Q: What does DFT-r2SCAN give for the (221) surface of FeRu3 in Pm-3m?
A: The work function is 4.6 eV.

Q: What does DFT-PBEsol give for the (100) orthorhombic CoRhAs surface in #62?
A: The work function is 4.6 eV.